baddeleyite-type HfO2, Nb dopant on a Hf site adjacent to a Sr dopant on a Hf site (Nb_Hf–Sr_Hf), charge -2, spin 1/2, about C1 symmetry, nucleus: Sr with 7 O at 2.29 to 2.47 Å, part of the defect, 3.31 Å from the atom with the most spin / DD-PBE0 on HSE06 geometries / quadrupole coupling eQVzz/h of ⁸⁷Sr: 40.2 MHz / net spin on the atom (in its Voronoi cell): 0.000 electrons